Computed values

When tin dissolved at low concentration in Ti5VC4 (titanium vanadium carbide) in C2/m, no. 12 is calculated with r2SCAN, the enthalpy of solution of Sn substituting for C is 3.98 eV, the solution energy of Sn on the C site at saturation is 4.95 eV and the ΔV per Sn-for-C substitution is 15.7 Å³.